rhombohedral Hf₂CN (R-3m), spin-orbit: if heavy / the bands' velocities (r²SCAN, with PBEsol's spin-orbit correction) / unscreened free-carrier plasma energy (r2SCAN meta-GGA, any SOC correction included) 6.93 eV
orthorhombic MoTa (Cmmm) / the bands' velocities (r²SCAN, with PBEsol's spin-orbit correction) / unscreened free-carrier plasma energy (r2SCAN meta-GGA, any SOC correction included) 6.33 eV
NbW7 (P4/mmm) / the bands' velocities (r²SCAN, with PBEsol's spin-orbit correction) / unscreened free-carrier plasma energy (r2SCAN meta-GGA, any SOC correction included) 5.78 eV
hexagonal Ga₂InPt₃ (P6/mmm), spin-orbit: if heavy / the bands' velocities (r²SCAN, with PBEsol's spin-orbit correction) / unscreened free-carrier plasma energy (r2SCAN meta-GGA, any SOC correction included) 5.78 eV
hexagonal Mo₄Ta₂C₃N₃ (P-62m), spin-orbit: if heavy / the bands' velocities (r²SCAN, with PBEsol's spin-orbit correction) / unscreened free-carrier plasma energy (r2SCAN meta-GGA, any SOC correction included) 2.92 eV
Sc2HfB4N (R-3m), spin-orbit: if heavy / the bands' velocities (r²SCAN, with PBEsol's spin-orbit correction) / unscreened free-carrier plasma energy (r2SCAN meta-GGA, any SOC correction included) 3.97 eV
orthorhombic GaHf₃N (Cmcm), spin-orbit: if heavy / the bands' velocities (r²SCAN, with PBEsol's spin-orbit correction) / unscreened free-carrier plasma energy (r2SCAN meta-GGA, any SOC correction included) 4.02 eV
hexagonal PtPd₄Li₅ (P-6m2), spin-orbit: if heavy / the bands' velocities (r²SCAN, with PBEsol's spin-orbit correction) / unscreened free-carrier plasma energy (r2SCAN meta-GGA, any SOC correction included) 6.20 eV
OsB (P-6m2), spin-orbit: if heavy / the bands' velocities (r²SCAN, with PBEsol's spin-orbit correction) / unscreened free-carrier plasma energy (r2SCAN meta-GGA, any SOC correction included) 6.51 eV
tetragonal Tl₂Sc₅O₂ (P4/mmm) / the bands' velocities (r²SCAN, with PBEsol's spin-orbit correction) / unscreened free-carrier plasma energy (r2SCAN meta-GGA, any SOC correction included) 1.99 eV
cubic Al₂IrOs (Fm-3m), spin-orbit: if heavy / the bands' velocities (r²SCAN, with PBEsol's spin-orbit correction) / unscreened free-carrier plasma energy (r2SCAN meta-GGA, any SOC correction included) 6.30 eV
trigonal Pt₇Se₈ (P-3m1), spin-orbit: if heavy / the bands' velocities (r²SCAN, with PBEsol's spin-orbit correction) / unscreened free-carrier plasma energy (r2SCAN meta-GGA, any SOC correction included) 3.69 eV
rock-salt ScSb (Fm-3m), spin-orbit: if heavy / the bands' velocities (r²SCAN, with PBEsol's spin-orbit correction) / unscreened free-carrier plasma energy (r2SCAN meta-GGA, any SOC correction included) 2.58 eV
Zr2TaB6 (P6/mmm), spin-orbit: if heavy / the bands' velocities (r²SCAN, with PBEsol's spin-orbit correction) / unscreened free-carrier plasma energy (r2SCAN meta-GGA, any SOC correction included) 6.55 eV
orthorhombic NbHfC (Pmn2₁) / the bands' velocities (r²SCAN, with PBEsol's spin-orbit correction) / unscreened free-carrier plasma energy (r2SCAN meta-GGA, any SOC correction included) 3.58 eV
orthorhombic SnLu₃Se₂ (Immm), spin-orbit: if heavy / the bands' velocities (r²SCAN, with PBEsol's spin-orbit correction) / unscreened free-carrier plasma energy (r2SCAN meta-GGA, any SOC correction included) 4.02 eV